First-principles data

crystal	symmetry	system	functional	calculated bandgap [eV]	observed
GeMg2O4	Imma, #74	uniaxially strained by +2% along [001]	HISS	6.21	GeMg2O4 (spinel, Fd-3m): optical gap 5.1 eV (film, spectroscopic ellipsometry)
CsF7LuY	Amm2, #38	keeping the CsLuScF7 lattice	HSE06	8.99	-
Hf3SSe2Te3	P3m1	-3% biaxial strain in the (0001) plane	r2SCAN	0.00	-
2H-CuO2Y	P6_3/mmc, #194	uniaxially strained by -0.8% along [0001]	r2SCAN	2.94	unstrained CuO2Y (phase not stated): optical gap 3.5 eV
scheelite SrWO4	I41/a	+0.75% uniaxial strain along [110]	HSE06	6.05	-
Pt5Tl	Cmmm, #65	-	HSE06	0.00	-
NbVAu8	Cmmm	-	HSE06	0.00	-
chalcopyrite As2GeMg	-	2 GPa	HSE06	1.71	-